First-principles data

[r2SCAN meta-GGA] tr6-CaSi2(11-20) surface, 5.8-Å-thick slab: E_vac − EF = 3.67 eV
[DFT (PBEsol)] In2Te (No. 63): DOS within ~0.4 eV of EF = 0.347 states/eV per atom
[r2SCAN meta-GGA] Cs2RbScF6, (110) film, about 13 Å thick (on the ordered crystal's own axes), with Cl for the outermost F: electron affinity (EA) = 1.95 eV
[DFT (PBEsol)] LaFeGe3(100) surface (No. 107), 6.5-Å-thick slab: E_vac − EF = 4.01 eV
[DFT-LDA] ScNiSn (No. 62) (remark: doubtful: it includes the strain energy of another functional's geometry): enthalpy of formation = -0.66 eV/atom
[HSE06 hybrid DFT] SrTaF7 (No. 11): average volume per atom = 13.5 Å³ per atom
[HSE06 hybrid DFT] K2Rh2Se3S (Cm): bulk modulus K = 62 GPa
[DFT (PBEsol)] In2Al3P3As2 (Cm), (010) surface, 8.1 Å film: IP = 5.42 eV
[HLE17] HfZrBi(110) surface (No. 107), 10.6-Å-thick slab: DOS within ~0.2 eV of EF = 1.248 states/eV per atom
[HSE06 hybrid DFT] Nb2Te (C2/m), S substituting for Te (site 2 of 2), 1 in 12: substitution energy = -1.00 eV
[r2SCAN meta-GGA] Fe5Co3(100) surface (No. 139), 4.0-Å-thick slab: E_vac − EF = 4.75 eV
[PBEsol+D3] Bi2Sb4S4Te5 (No. 8), two-dimensional structure, thickness of 2 layers: electron affinity (EA) = 4.59 eV
[r2SCAN meta-GGA] CoIn2(100) surface (No. 70), 7.7-Å-thick slab: net magnetization = 0.44 Bohr magnetons per atom
[DFT (PBEsol)] BaMg3(0001) surface (No. 194), 8.1-Å-thick slab: E_vac − EF = 2.64 eV
[HSE06 hybrid DFT] Y3PdCu2(110) surface (No. 123), 4.9-Å-thick slab (remark: doubtful: it includes the strain energy of another functional's geometry): surface energy = 1.02 J/m^2
[rMS-RPBEl] Hf12ZrAl3 (No. 123), neutral Al_Hf defect (site 2 of 5), 32-atom simulation cell: DOS within ~0.4 eV of EF = 0.981 states/eV per atom
[r2SCAN+rVV10] Hg3STe2(010) surface (No. 44), 6.7-Å-thick slab: IP = 5.26 eV
[DFT (PBEsol)] RbNiInCl6 (No. 149), neutral Rb_i defect, 27-atom simulation cell: total magnetic moment per cell = 5 μB, largest local spin magnetic moment μ_spin = 1.314 μB
[PET-OMat-S (machine-learned potential)] Sc5P4Se (No. 87): bulk modulus K = 94 GPa
[DFT (PBEsol)] TaNb3C2(100) surface (No. 31), 6.1-Å-thick slab: E_vac − EF = 3.60 eV
[r2SCAN meta-GGA] Hf2Ni2Sn (P42/mnm), (100) surface, 10.5 Å film: DOS within ~0.4 eV of EF = 0.618 states/eV per atom
[r2SCAN meta-GGA] TiVSn(001) surface (No. 139), 7.1-Å-thick slab: mean nearest-neighbor separation = 2.724 Å, film thickness t from the outermost nuclear positions = 4.312 Å, min. internuclear distance = 2.720 Å
[DFT (PBEsol)] CrFe4Ir (No. 216), neutral V_Cr defect, 24-atom supercell, referenced to the pure elements (remark: doubtful): E_form = 3.47 eV
[r2SCAN meta-GGA] Sr3Cr2O8(100) surface (No. 5), 12.9-Å-thick slab: DOS within ~0.2 eV of EF = 0.344 states/eV per atom, spin polarisation near the Fermi level = 100 %, largest local spin magnetic moment μ_spin = 1.121 μB